According to r²SCAN + Boltzmann transport with electron-phonon scattering, Rh [Fm-3m] has a phonon-limited resistivity at 295 K of 4.50 μΩ cm and an electron mean free path at 295 K, as ρλ over the phonon-limited resistivity of 7.17 nm.
According to transition-state theory on ωB97M-V//r²SCAN+rVV10, the etch step (*O)3SiF + HCl(g) → (*O)2SiClF + *OH (HCl breaking the Si-O back bond) on amorphous SiO2 with 4.1 OH per nm² (at a site where one Si atom starts bonded to F at 1.58, O at 1.60, O at 1.61, O at 1.63 Å, 1.45 nm² cell) (remark: r2SCAN+rVV10 missed its lab check on barriers; one patch of a glass that a learned potential made; one site of one small amorphous model; the reference surface relaxed to a lower form; the surface is metastable, as it has a lower form) has a log10 of the rate of crossing the barrier in s⁻¹ (from the gas at 1 Torr, per free site, 25 °C) of -17.0, a log10 of the rate of crossing the barrier in s⁻¹ (from the gas at 1 Torr, per free site, 250 °C) of -8.8, a log10 of the rate of crossing the barrier in s⁻¹ (from the gas at 1 Torr, per free site, 600 °C) of -4.3, a log10 of the rate constant of crossing the barrier in s⁻¹ (from the adsorbed state, 25 °C) of -10.9 and a log10 of the rate constant of crossing the barrier in s⁻¹ (from the adsorbed state, 250 °C) of -1.0.
According to hybrid DFT (HSE06), an O vacancy near the interface of HfO2/SiO2 on Si(001) (4.5 Å into the amorphous HfO2 from interface 2, the first interface of SiO2 with HfO2, at a site bonded to 3 Hf) (remark: one site in one model; shallow levels aren't counted; a lower structure may be missing) has a stable charge across the gap of Si of 2 e.
At the r²SCAN+rVV10 level, the reaction In-O + H2O → In-OH + H-O of one molecule with one In-O bond in InGaZnO4 in non-crystalline form (at one 2.27 Å bond picked as typical, with the attacked In bonded to 6 O, and the leaving O to 2 Ga, 1 Zn and 1 In at angles of 95°, 96° and 96° to the bond) (remark: this method missed its lab check on reaction energies; a learned potential made the glass; other bonds change too; the search is unsure in glasses with a metal; the attacked bond doesn't fully break) shows a reaction energy (from the free gas and the empty glass, negative if favourable) of 0.59 eV.
According to scalar-relativistic LDA, a single gas-phase pair of neutral Cl and Pt atoms (lowest electronic state found, relative to the separate atoms) (remark: not checked against measurements; lacks spin-orbit coupling, which matters here) has an interaction energy (1.6 Å apart) of 1.964 eV, an interaction energy (1.8 Å apart) of -3.005 eV and an interaction energy (2 Å apart) of -4.429 eV.
According to optB88-vdW//rev-vdW-DF2, the reaction Mo((CH3)3CN)2(N(CH3)2)2* → Mo((CH3)3CN)2(N(CH3)2)* + N(CH3)2* on Mo(321) (remark: this method puts whole depositions too far uphill) has a reaction energy (each species adsorbed separately) of -2.49 eV.
At the r²SCAN+rVV10 level, the ligand transfer F* + HCl → Cl* + HF, which hands Cl to a top Li atom (originally bonded to 5 F) on LiF(100) slab (1.18 nm² cell) shows a zero-point correction to the activation barrier (from the adsorbed state) of 0.03 eV, a zero-point correction to the transition-state energy (relative to the separated reactants) of 0.08 eV, a zero-point correction to the adsorption energy before reaction of 0.05 eV and a zero-point correction to the reaction energy (from the separated reactants to the separated products) of 0.05 eV.
At the HSEsol level, the O(i) defect in ZnO (in its lowest form at each charge) (remark: not checked against measurements) shows a relaxation volume (charge +1, Fermi level at the valence band top) of 13.7 Å³, a relaxation volume (charge +1, Fermi level at the conduction band bottom) of 16.1 Å³, a slope of the formation energy with tensile biaxial strain in the (001) plane (charge +1, Fermi level at the valence band top) of -159 meV/%, a slope of the formation energy with tensile strain under uniaxial stress along [100] (charge +1, Fermi level at the valence band top, minimum over orientations) of -66 meV/% and a slope of the formation energy with tensile strain under uniaxial stress along [100] (charge +1, Fermi level at the valence band top, maximum over orientations) of -27 meV/%.